trigonal NaSrLaF₆ (P3), O_F center (next to 8 F, 1 La, 1 Na and 2 Sr), 8.33% O-doped
functional: DD-r²SCANH
calculated E_gap (HOMO-LUMO): 7.516 eV
total magnetization of the cell: 1 μB
maximum local spin moment: 0.928 μB

alpha-gallium oxide, vanadium dopant on a Ga site, substitution level 1/16
functional: HSE
calculated E_gap (HOMO-LUMO): 3.020 eV
total magnetization of the cell: 2 μB
maximum local spin moment: 1.645 μB